DFT results

At the transition-state theory on rev-vdW-DF2//r2SCAN+rVV10 level, the reaction MoCp2H2 → MoH(C5H5)2* + H* (MoCp2H2 = bis(cyclopentadienyl)dihydridomolybdenum) at a full inhibitor layer of (dimethylamino)trimethylsilane (bound by SiMe3(NMe2) → SiC5H14N* + ½ H2; 2.0 per nm²), less one molecule per cell, on bare tungsten(110) (1.48 nm² periodic slab, gas held at 10 Pa) (remark: not checked against measurements; assumes that the H is carried off; from a constrained structure, not a true saddle; with estimated vibrations) shows a log10(net TOF / s⁻¹) at 150 °C, without competing reactions of 4.2, a log10(net TOF / s⁻¹) at 250 °C, without competing reactions of 4.2 and a log10(net TOF / s⁻¹) at 350 °C, without competing reactions of 4.1.